Computed values

When the (110) surface of RbAuC2 (P4/mmm) (6.3 Å film) is calculated with r²SCAN, the conduction band minimum below the vacuum level is 2.29 eV.
We ran LDA on the Li2BrI (110) surface (I-42d) (4.3 Å slab) and found that its conduction band minimum below the vacuum level is 2.41 eV.
When a (11-20) surface slab of HgCd2MgTe4 (~9 Å thick, outermost Te replaced by S) is calculated with PBEsol, the conduction band minimum below the vacuum level is 4.55 eV.
We ran TPSS on a two-dimensional (2D) nanosheet of SnHf2S5Se (Cm) (2 monolayers) (remark: doubtful) and found that its conduction band minimum below the vacuum level is 5.56 eV.
We ran r²SCAN on the CoScH3 (100) surface (Cmcm) (3.4 Å slab) and found that its conduction band minimum below the vacuum level is 2.54 eV.
We ran r2SCAN+SOC on the (001) surface of ThTlTe2Br (P21/m) (9.1 Å film) and found that its conduction band minimum below the vacuum level is 3.92 eV.
We ran SG4 on the SnCdGe2O6 (001) surface (C2/c) (5.3 Å slab) and found that its conduction band minimum below the vacuum level is 3.77 eV.
When the NbLuO4 (110) surface (C2/m) (11.3 Å slab) is calculated with HSE12, the conduction band minimum below the vacuum level is 2.08 eV.
We ran r2SCAN+D3(BJ)-ATM on the (110) surface of Sr2ZnPAs (Cmc21) (16.3 Å film) and found that its conduction band minimum below the vacuum level is 1.68 eV.
We ran HSE03 on a sheet of PbFAt and found that its conduction band minimum below the vacuum level is 4.09 eV.
When a (010) surface slab of WSrO4 (thickness t ≈ 12 Å (ordered-cell indices), Se substitution at the outermost O sites) is calculated with r²SCAN, the conduction band minimum below the vacuum level is 4.49 eV.
When the GaSc3N4 (010) surface (C2/m) (7.8 Å slab) is calculated with PBEsol, the conduction band minimum below the vacuum level is 2.98 eV.
We ran PBEsol on a two-dimensional (2D) nanosheet of ZrSHCl (R3m) (number of layers: 1) (remark: doubtful) and found that its conduction band minimum below the vacuum level is 4.55 eV.
We ran HSE06 on a (010) surface slab of NiSrF4 (thickness t ≈ 7 Å (ordered-cell indices), H substitution at the outermost F sites) and found that its conduction band minimum below the vacuum level is 2.64 eV.
We ran HISS on the Ra2AsI (11-20) surface (R-3m) (4.9 Å slab) and found that its conduction band minimum below the vacuum level is 1.76 eV.
We ran HISS on Na on the Ca site in a sheet of TlCaBr3 (1 out of 6) (remark: doubtful) and found that its conduction band minimum below the vacuum level is 5.74 eV.